the reaction HI* → H* + I* on Si-terminated TaSi2(10-12) precovered with 6.5 I per nm² (1.53 nm² cell) was studied in harmonic transition-state theory on RPBE//rev-vdW-DF2 (remark: the surface itself rearranges; the barrier may be too high, as the path starts above the reactants' lowest state; the layer rearranges into a higher form than its reference, and a lower one may exist; the search may have missed a lower arrangement of the layer), where its log10 of the reverse rate constant in s⁻¹ at 300 °C, per site at unit coverages equals 7.8. Within harmonic transition-state theory on rev-vdW-DF2, the bond scission of adsorbed RuO(C₆H₆) that gives Ru(C₆H₆)* and O* on ruthenium (101̄1) (remark: this method missed its lab check on barriers; an adsorbate's ring lies on the surface, and has nearly left its metal; close to its periodic image, so may depend on the cell's size) is found to have a log10 of the reverse rate constant in s⁻¹ at 300 °C, per site at unit coverages of 7.4. Within harmonic transition-state theory on RPBE//rev-vdW-DF2, the conversion of cyclo[CH(CH₃)CH₂CH₂CH₂CH₂]* to cyclo[C(CH₃)CH₂CH₂CH₂CH₂]* plus H* on the (210)-oriented, Si-terminated HfSi slab (axes b < c < a) is found to have a log10 of the reverse rate constant in s⁻¹ at 300 °C, per site at unit coverages of 9.7 and a log10 of the reactive sticking coefficient at 300 °C of -18.1. the dissociation of surface-bound SiCl₃N(C(CH₃)(NCH₃))(CH₃) into surface-bound SiCl₂N(C(CH₃)(NCH₃))(CH₃) and Cl on Ni/Si-terminated NiSi(010) (axes b < a < c) was studied in harmonic transition-state theory on r2SCAN+rVV10//rev-vdW-DF2 (remark: the same calculation in rev-vdW-DF2 missed its lab check on barriers; the saddle is mainly another motion than the bond's breaking), where its log10 of the reverse rate constant in s⁻¹ at 300 °C, per site at unit coverages equals -4.6 and its log10 of the reactive sticking coefficient at 300 °C equals 0.0. EtCp elimination from Al(CH₃CH(CH₂)CH₃)2(EtCp)* to Al(CH₃CH(CH₂)CH₃)2* + EtCp* on the Al-terminated NiAl(100) slab was studied in harmonic transition-state theory on optB88-vdW//rev-vdW-DF2 (remark: the same calculation in rev-vdW-DF2 missed its lab check on barriers; the path may not begin at the reactant's pose; further bonds break past the saddle), where its log10 of the reverse rate constant in s⁻¹ at 300 °C, per site at unit coverages equals -0.9 and its log10 of the reactive sticking coefficient at 300 °C equals 0.0. Within harmonic transition-state theory on optB88-vdW//rev-vdW-DF2, the reaction AlCpI2* → AlI2* + (Cp)* on Al/Rh-terminated RhAl(110) (remark: the same calculation in rev-vdW-DF2 missed its lab check on barriers; a pose with a barely broken bond is lower; the barrier may be far too high, as the path may not begin at the reactant's lowest pose; only an estimate, as no saddle converged) is found to have a log10 of the reverse rate constant in s⁻¹ at 300 °C, per site at unit coverages of 8.5. the reaction Ti(NH3)CpCl3* → Ti(HCl)(NH2)CpCl2* on N/Ti-terminated TiN(100) was studied in harmonic transition-state theory on r2SCAN+rVV10//rev-vdW-DF2 (remark: the same calculation in rev-vdW-DF2 missed its lab check on barriers; the path's real top is probably higher; probably too high; only an estimate, as no saddle converged), where its log₁₀ of the backward rate constant k_b (s⁻¹) at 300 °C equals -0.1. Within harmonic transition-state theory on rev-vdW-DF2, SiH₂Cl₂* ⟶ SiH₂Cl* + Cl* on a 8.9 nm⁻² Cl-precovered, Si-terminated Mo₃Si(110) surface (1.35 nm² of surface per periodic cell) (remark: this method missed its lab check on clean surfaces' barriers; the layer rearranges into a higher form than its reference, and a lower one may exist; DFT didn't follow the whole path) is found to have a log10 of the reverse rate constant in s⁻¹ at 300 °C, per site at unit coverages of 4.1 and a log10 of the probability of reaction per impinging gas molecule at 300 °C, provided the layer does not block it of -28.4. the reaction Mo(cyclo[C(CH2CH2)CHCHCHCH])* → Mo* + cyclo[C(CH2CH2)CHCHCHCH]* on Mo(110) was studied in harmonic transition-state theory on rev-vdW-DF2 (remark: this method missed its lab check on barriers; the barrier may be far too high, as the path may not begin at the reactant's lowest pose), where its log10 of the reverse rate constant in s⁻¹ at 300 °C, per site at unit coverages equals 7.1. RuH₂(PF₃)₂(ads) → RuH₂(PF₃)(ads) + PF₃(ads) on mixed-terminated (Al/Ru) RuAl(110) was studied in harmonic transition-state theory on rev-vdW-DF2 (remark: this method missed its lab check on barriers; a ligand is bound by another atom than usual), where its log10 of the reverse rate constant in s⁻¹ at 300 °C, per site at unit coverages equals 8.2. Within harmonic transition-state theory on optB88-vdW//rev-vdW-DF2, the reaction CH3C(C)C(C)CH3* → 2 CH3CC* on Ru/Si-terminated CsCl-type RuSi(110) precovered with 14.4 Si per nm² (0.97 nm² cell) (remark: the same calculation in rev-vdW-DF2 missed its lab check on clean surfaces' barriers; the surface itself rearranges; the barrier may be too low, as DFT didn't follow the whole path) is found to have a log10 of the reverse rate constant in s⁻¹ at 300 °C, per site at unit coverages of -0.8. Within harmonic transition-state theory on RPBE//rev-vdW-DF2, the reaction O2* → 2 O* on Rh(211) precovered with 1.7 acac per nm² (1.78 nm² cell, acac: acetylacetonate) is found to have a log10 of the reverse rate constant in s⁻¹ at 300 °C, per site at unit coverages of -8.9. Within harmonic transition-state theory on RPBE//rev-vdW-DF2, the reaction SiCl3OC(CH3)(CHC(CH3)(O))* → acac* + SiCl3* on Co/Si-terminated CoSi2(110) (acac: acetylacetonate) (remark: only an estimate, as no saddle converged) is found to have a log10 of the reverse rate constant in s⁻¹ at 300 °C, per site at unit coverages of -0.2 and a log10 of the reactive sticking coefficient at 300 °C of -15.5. Within harmonic transition-state theory on rev-vdW-DF2, decomposition of SiH₃CH₃* to CH₃* + SiH₃* on C54-structured TiSi₂(111) with Si termination and a precoverage of 1.7 C₆H₆/nm² (1.82 nm² of surface per periodic cell) (remark: this method missed its lab check on clean surfaces' barriers) is found to have a log10 of the reverse rate constant in s⁻¹ at 300 °C, per site at unit coverages of 6.1 and a log10 of the probability of reaction per impinging gas molecule at 300 °C, provided the layer does not block it of -7.0. Within harmonic transition-state theory on optB88-vdW//rev-vdW-DF2, the reaction Ir(EtCp)(cod)* + O* → Ir(cyclo[CCH2CH2CHCHCH2CH2CH])(EtCp)* + OH* on Ir(111) (cod: 1,5-cyclooctadiene) (remark: the same calculation in rev-vdW-DF2 missed its lab check on barriers; an adsorbate's ring lies on the surface, and has nearly left its metal; a lower path, on which other bonds change too, may exist) is found to have a log10 of the reverse rate constant in s⁻¹ at 300 °C, per site at unit coverages of -12.4. Within harmonic transition-state theory on optB88-vdW//rev-vdW-DF2, adsorbed CF₃CHCHC(CF₃)O → adsorbed CF₃CCHC(CF₃)O + adsorbed H on θ-CuAl₂(101) with Al/Cu termination (remark: the same calculation in rev-vdW-DF2 missed its lab check on barriers) is found to have a log10 of the reverse rate constant in s⁻¹ at 300 °C, per site at unit coverages of 2.9 and a log10 of the reactive sticking coefficient at 300 °C of 0.0. the reaction AlH(CH3)2* → Al(CH3)2* + H* on Al/Sc-terminated Al3Sc(111) precovered with 8.6 Br per nm² (1.16 nm² cell) was studied in harmonic transition-state theory on rev-vdW-DF2 (remark: this method missed its lab check on clean surfaces' barriers; the layer rearranges into a higher form than its reference, and a lower one may exist; an adsorbed state may be short-lived; the saddle has no imaginary mode on a rigid slab), where its log10 of the reverse rate constant in s⁻¹ at 300 °C, per site at unit coverages equals 7.3.